Computed values

GGA-PBEsol predicts that a (11-20) surface slab of Pt<sub>2</sub>PdTe<sub>6</sub> (~10 Å thick ({10-10} of the parent hexagonal lattice), outermost Te replaced by S) has a calculated E<sub>gap</sub> of 0.00 eV. DFT-LDA gives a (100) slab of RhCo<sub>2</sub>Ni [I4/mmm, No. 139] (7.1 Å thick layer) (remark: doubtful: it includes the strain energy of another functional's geometry) a specific surface energy of 3.21 J/m².